DFT results

compound  symmetry  method  result
CaPd2PGe  I4mm  MACE-MPA-0 (machine-learned potential)  lowest q = 0 optical phonon frequency ν_opt (minus sign if imaginary) 69.01 1/cm
ZrHfMo  P3m1  DFT-PBEsol  mean atomic volume 19.0 Å³/atom
WPdNi2  I-4m2  DFT-r2SCAN  mean atomic volume 12.7 Å³/atom
TaMo2CN2  Cm  r²SCAN-L  DOS near EF (about ±0.2 eV) 0.305 states/eV per atom